First-principles data

| Crystal | Space group | Functional | Result |
|---|---|---|---|
| Zr2Cr4Co3C3 | C2/c, monoclinic | r2SCAN | electrons per atom (filled shells, C 2p) 3.2; band centre from the Fermi level (filled shells, C 2p) -4.58 eV |
| CrSn3Se6 | R3, rhombohedral | r2SCAN+rVV10 | net magnetic moment 0.2 μB/atom |
| TlBi2MnO6 | P1, triclinic | r2SCAN+U | hole mass (at 25° from the normal to the ab plane) 2.8 m_e; hole mass (at 15° from a) 14 m_e; hole mass (at 4° from [01−1]) 21 m_e |
| Au4AlSn5 | C2/m, monoclinic | r2SCAN | width of hyperbolic range 0.00 eV; mean interband ε2 from 800 to 2500 nm 59 |
| K2UOS3 | Immm | r2SCAN+rVV10 | electron density of states mass 7.4 m_e; effective density of conduction states at 300 K 5e+20 per cm³; distance to the next conduction band 0.00 eV; hole mass 1.4 m_e; hole density of states mass 3.8 m_e; effective density of valence states at 300 K 1.9e+20 per cm³ |
| Ba2Zn4InGa3 | P-4m2, tetragonal | r2SCAN | electrons per atom (filled shells, In 5p) 2.7; band centre from the Fermi level (filled shells, In 5p) -2.58 eV; electrons per atom (filled shells, Ga 4s) 1.6; band centre from the Fermi level (filled shells, Ga 4s) -5.93 eV; electrons per atom (filled shells, Ga 4p) 3.1; band centre from the Fermi level (filled shells, Ga 4p) -2.07 eV |
| Y2BiSbO8 | Cmmm | r2SCAN | electrons per atom (filled shells, Y 4d) 1.1; band centre from the valence band top (filled shells, Y 4d) -2.58 eV; electrons per atom (filled shells, Bi 6s) 1.0; band centre from the valence band top (filled shells, Bi 6s) -9.06 eV; electrons per atom (filled shells, Bi 6p) 1.1; band centre from the valence band top (filled shells, Bi 6p) -4.12 eV |
| ScIn2Ga | P4/mmm, tetragonal | r2SCAN | bulk modulus 70 GPa |